| compound | symmetry | functional | Ba-site bond length averaged over the 2 nearest neighbours [angstrom] |
|---|---|---|---|
| ordered Ba0.5Ca1.5ZnNAs | Pm | DFT-HSE06 | 2.732 |